DFT results

HSE06 run on Cu3Au-type Ir₃Nb, rhenium substituting for niobium, 1 of 8 replaced (remark: doubtful: it includes the strain energy of another functional's geometry) finished: substitution energy = 2.83 eV
PBEsol run on CoAuIn3 in P3m1, Pb substituting for In (9-fold site), 1 in 18 finished: substitution energy = 0.82 eV
r²SCAN+rVV10 run on alpha-O₂Te, manganese substituting for tellurium, 1 of 16 replaced (remark: doubtful: it includes the strain energy of another functional's geometry) finished: substitution energy = -1.13 eV
PET-OMat-S (machine-learned potential) run on CGaHfTa in P-3m1, germanium substituting for gallium, 1 of 8 replaced finished: substitution energy = -0.15 eV
PBEsol run on TiCoPtAl in I-4m2, Zr substituting for Ti, 1 in 8 finished: substitution energy = 0.38 eV
BEEF-vdW run on PdTl2 in I4/mcm, Pt substituting for Pd, 1 in 8 (remark: doubtful: it includes the strain energy of another functional's geometry) finished: substitution energy = 0.23 eV
PET-OMat-S (machine-learned potential) run on stannite-type Cu₂SiTe₄Zn, vanadium substituting for silicon, 1 of 4 replaced finished: substitution energy = 0.10 eV
r²SCAN+rVV10 run on Cd₄S₄Se₃Zn₃ in R3m, bromine substituting for sulfur (site 3 of 4), 1 of 12 replaced (remark: doubtful: it includes the strain energy of another functional's geometry) finished: substitution energy = 1.25 eV